First-principles data

Compound  System  Functional  Remark  Quadrupole coupling C_Q of ¹⁷O [MHz]  Field-gradient asymmetry η
InGaZnO4 (amorphous, quench rate = 3 K/ps)  O atom (bonded to 4 Zn; 3.95 Å from the defect) at an O vacancy (charge +2; the missing O was bonded to 2 In, 1 Ga and 1 Zn; nearest metals In at 2.0 Å, Zn at 2.1 Å, Ga at 2.3 Å, In at 2.8 Å and In at 2.8 Å)  r²SCAN  such values missed their lab check; a learned potential made the glass; includes a lasting rearrangement of the glass  1.44  0.85